Simulation summary

r²SCAN run on Sc2IrGa [#123] finished: product of resistivity and electron mean free path along the least favourable axis = 14.1 ×10⁻¹⁶ Ω m²
r²SCAN shifted to the HSE06 gap + spin-orbit coupling run on Na2CaMgBi2 [#26] finished: long-wavelength index of refraction = 4.05, high-frequency dielectric constant = 16.4, n(589 nm) = 4.06, double refraction at long wavelengths = 0.926, optical birefringence at 589 nm = 0.265, photon energy at which the direct absorption coefficient reaches 1 μm⁻¹ = 0.43 eV
r²SCAN run on YGeSb [#63] finished: E_f = -0.79 eV per atom
r²SCAN run on Ag3Au12Al [#123] finished: real part of the dielectric function at 633 nm = -14, ε2 at 633 nm = 3.7
r²SCAN+rVV10 run on La6Bi3SbTe2 [C2/m] finished: bare plasma frequency ωpl = 3.27 eV, root mean square (RMS) electron velocity on the Fermi surface = 6.30 ×10⁵ m/s, bulk resistivity × electron mean free path = 29.4 ×10⁻¹⁶ Ω m², ħω_p,min = 3.21 eV, ħω_p (max) = 3.31 eV, ρ0λ along the best axis = 28.6 ×10⁻¹⁶ Ω m²
r²SCAN+rVV10 shifted to the HSE06 gap run on Na2CdSe2 [#156] finished: calculated onset energy in excess of the band gap Eg = 0.10 eV, photon energy at which the direct absorption coefficient reaches 10 μm⁻¹ = 3.03 eV, direct absorption coefficient at 589 nm = 3.9 per μm, photovoltaic efficiency limit of a 0.5 μm film from direct optical transitions = 28.7 %
r²SCAN run on Ag4Au2Sn3 [#12] finished: volume-normalized absorption cross section of a small nanosphere in water (400–700 nm) = 15 μm²/μm³, volume-normalized absorption cross section of a small nanosphere in water (700–1350 nm) = 4.2 μm²/μm³
r²SCAN+rVV10 run on Zn2TcBr8 [#12] finished: electron effective mass at 4° from the a axis = 13 mₑ, effective mass of electrons along the crystallographic b axis = 30 mₑ
r²SCAN run on Ni6AuZn2 [#12] (remark: metallic, and in good metals electrons carry most of the heat) finished: ratio of bulk to shear moduli (K/G) = 2.77, speed of longitudinal sound waves = 5.03 km s⁻¹, transverse sound velocity = 2.48 km s⁻¹, Debye velocity = 2.79 km s⁻¹, ΘD = 365 K, minimum phonon thermal conductivity = 1.1 W m⁻¹ K⁻¹
r²SCAN+rVV10 run on Ag4HfSe4 [#121] finished: distance between the nearest hafnium and selenium atoms = 2.54 angstrom, distance between the nearest silver and selenium atoms = 2.65 angstrom
r²SCAN + spin-orbit coupling run on SrCuAlS3 [#11] finished: SOC-induced valence-band spin splitting = 0.00 meV, coefficient α of the SOC-induced valence-band spin splitting = 0.00 eV Å, conduction-electron spin splitting = 0.00 meV, CB spin-splitting coefficient α = 0.00 eV Å
r²SCAN run on La7Pt5In6Ge3 [#174] finished: shear modulus = 33.7 GPa, modulus of elasticity in tension = 89.1 GPa, negative ratio of transverse to axial strain = 0.32, calculated density = 9.17 g/cm³, bulk modulus (K) = 82.5 GPa, elastic anisotropy index Aᵁ = 0.39